First-principles data

compound & space group & theory & result \\
\hline
2H-SiC & - & an optimally tuned hybrid (PBE-based) & computed excess of the least direct gap over the band gap, by the optimally tuned hybrid 1.89 eV; tuned share of exact exchange at short range 25.0 %; spread of the Wannier function that it's tuned on 1.99 Å² \\
CuN3 & I41/amd & an optimally tuned hybrid (PBE-based, with a spin-orbit correction) & computed excess of the least direct gap over the band gap, by the optimally tuned hybrid 0.00 eV \\
chalcopyrite BeSiAs$_{2}$ & - & an optimally tuned hybrid (PBE-based, with a spin-orbit correction) & computed excess of the least direct gap over the band gap, by the optimally tuned hybrid 0.01 eV \\
In$_{3}$CdAsSe$_{4}$ & R3m, no. 160 & an optimally tuned hybrid (PBE-based, with a spin-orbit correction) & computed excess of the least direct gap over the band gap, by the optimally tuned hybrid 0.00 eV \\